Task: estimate the SevenNet-l3i5 (machine-learned potential) result for ordered Mo0.5W0.5N (P-6m2, no. 187) (ordered, space group P-6m2, 25% unlike pairs).
Answer: ΔE relative to the P-6m2 ordered structure (8% unlike pairs) 14.27 meV atom⁻¹